formula; space group; system; functional; density of states within about 0.2 eV of the Fermi level [states/eV per atom]
Zr5NbC5; #12; (100) surface plane, slab thickness = 14.7 Å; vdW-DF3-opt2; 0.409